Mg2Ru2P (#127)
functional: DFT (r2SCAN)
C11: 282 GPa
C12: 182 GPa
C13: 62.1 GPa
C33: 188 GPa
C44: 45.8 GPa
C66: 108 GPa

sodium silicide (#15)
functional: DFT (r2SCAN)
C11: 41.5 GPa
C12: 12.7 GPa
C13: 15.3 GPa
C22: 25.0 GPa
C23: 20.6 GPa
C33: 45.8 GPa

Sc6SiSe3S2 (#12)
functional: DFT (r2SCAN)
C44: 71.3 GPa
C55: 71.6 GPa
C66: 57.6 GPa
C15: -20.2 GPa
C25: 20.0 GPa
C35: -0.3 GPa

LiLaTh2N4 (#63)
functional: DFT (r2SCAN)
C44: 73.0 GPa
C55: 63.0 GPa
C66: 10.9 GPa